{"formula": "α-cristobalite SiO2(101) surface with 4.9 single silanol groups per nm²", "case": "band of the Mo-O stretch of O bonded to Mo (one mode per cell) at the reacting site before the step O-MoOCl3* + H2O → O-MoOCl2(OH)* + HCl (earlier: MoOCl4 binds at O-H and loses Cl as HCl), 1.6 nm² cell", "xc": "r2SCAN+rVV10", "remark": "such values missed their lab check in r2SCAN+rVV10", "harmonic wavenumber [cm-1]": 1057, "harmonic wavenumber with D in place of H [cm-1]": 1057}
{"formula": "gallium(III) nitride", "case": "In(Ga)-Mn(Ga) associate, charge -1, spin 5/2, about Cs symmetry, nucleus: Ga with 4 N at 1.90 to 1.96 Å, 3.18 Å from the atom with the most spin, mean of 2 alike", "xc": "HSE06 hybrid DFT", "remark": "the isotropic part lacks core polarization", "isotropic ⁶⁹Ga hyperfine coupling a [MHz]": 8.28, "axial ⁶⁹Ga hyperfine coupling b (A∥ = a + 2b) [MHz]": 0.54}